formula, space group, theory, remark, computed E_g [eV], measured
C₅H₅ClN₂, P2₁/c, HSE06 hybrid DFT, -, 3.88, -
Cs3RbZn2Sn2, Pm, HSE06 hybrid DFT, -, 0.93, -
V3Rh, Cmcm, r2SCAN meta-GGA, -, 0.00, "V3Rh (A15, Pm-3n): band gap = 0 eV (a metal, no gap)"
CoAsP, P2₁/c, HSE06 hybrid DFT, -, 0.72, -
CdSrK₂Sb₂, Pmc2₁, HSE06 hybrid DFT, -, 0.90, -
C24H28LiN8PrS4, I-4, HSE06 hybrid DFT, 4f levels left out, 3.34, -
TiSbSe₃, Pnma, HSE06 hybrid DFT, -, 0.92, -
LaPo₂, P4/nmm, r2SCAN+rVV10, -, 0.00, -
Zn₂Ni₃Y, Cmmm, r2SCAN meta-GGA, -, 0.00, -
Y4SbAsTe2, P2/m, r2SCAN+rVV10, -, 0.00, -
ordered Sr₀.₇₅Ca₀.₂₅Te, Cmmm, HSE06 hybrid DFT, -, 2.39, -
Ca3Mg2Ni13, R-3m, r2SCAN meta-GGA, -, 0.00, -